Simulation summary

HSE06 hybrid DFT gives tetragonal ThLiSbO [P4/nmm] a calculated E_gap of 0.80 eV.

r²SCAN+rVV10 gives monoclinic AlPO4(100) [P2_1] a specific surface energy of 1.42 J m⁻².

HSE06 hybrid DFT predicts that NaCa3Gd4Ti3Ta4NbO28 [P1] has a calculated E_gap of 4.35 eV.

r2SCAN meta-GGA predicts that rhombohedral Ba6SrThB6O18 [R-3] (temperature: 300) has a lattice thermal conductivity along the most conductive direction at room temperature (BTE, r2SCAN) of 0.93 W m⁻¹ K⁻¹, an isotopically pure average lattice thermal conductivity at room temperature (r2SCAN, BTE) of 0.81 W m⁻¹ K⁻¹, a four-phonon scattering rate of heat-carrying phonons normalized to their total rate at room temperature (Boltzmann equation, r2SCAN functional) of 21.6 %, a Λ at κ_cum/κL = 0.5 (r2SCAN phonon BTE, 300 K) of 7.6 nm, a κph,a (300 K, r2SCAN BTE) of 0.75 W m⁻¹ K⁻¹ and a κL along b at room temperature (r2SCAN, phonon BTE) of 0.75 W m⁻¹ K⁻¹.

r2SCAN meta-GGA gives Heusler GaTaRu2(110) [Fm-3m] a specific surface energy of 2.70 J m⁻².

HSE06 hybrid DFT predicts that Ti3Po2O10 [Pbcn] (remark: without LO-TO splitting) has a highest phonon wavenumber at q = 0 (without LO–TO splitting) of 874 cm-1.

r2SCAN meta-GGA predicts that cubic Co2MgS4 [Fd-3m] has a total magnetic moment per atom of 0.00 μ_B/atom.

HSE06 hybrid DFT predicts that cubic BiTcNbLi [F-43m] has a formation enthalpy of -0.14 eV per atom.

r²SCAN+rVV10 predicts that orthorhombic ZnGeSe3 [C222_1] has a calculated E_gap of 1.78 eV.

Boltzmann equation in r²SCAN+rVV10 gives orthorhombic Pt2SiS6 [Pnnm] (remark: without scattering by electrons; metallic, and in good metals electrons carry most of the heat; the lattice part leaves out scattering by electrons, so may be too high) a r2SCAN Boltzmann-transport lattice thermal conductivity anisotropy (highest/lowest direction) at room temperature of 1.67, a r2SCAN BTE phonon thermal conductivity κph in the direction of poorest heat conduction at room temperature of 3.31 W m⁻¹ K⁻¹ and a mean phonon thermal conductivity κph at room temperature calculated using r2SCAN with van der Waals corrections of 4.1 W m⁻¹ K⁻¹.

r²SCAN+rVV10 gives cubic Al7MgAg9Se16 [P-43n] a density ρ of 5.12 g cm⁻³, an energy relative to competing phases of 77 meV atom⁻¹ and a crystal binding energy relative to isolated atoms of 3.65 eV per atom.

r2SCAN meta-GGA gives BaGaO3 [Cmcm] a highest magnetic moment on any atom of 0.60 Bohr magnetons, a saturation magnetisation μ_0M_s of 0.00 T and a magnetic energy difference ΔE = E_other − EFM (lowest-energy other order) of -4 meV per magnetic atom.

r²SCAN+rVV10 gives CsI2Cl5 [P21] a volume per atom of 34.0 Å3/atom.

r2SCAN meta-GGA predicts that hexagonal Ni4FeGd [P6/mmm] has a volume per atom of 13.8 Å3/atom.

r²SCAN+rVV10 predicts that hexagonal Mo3W3Cs2Te3Se3 [P-6] has a modulus of elasticity of 43 GPa.

r²SCAN+rVV10 predicts that the (071) surface of Li2In4AlAs3Se4 [C2] has a specific surface energy of 0.62 J m⁻².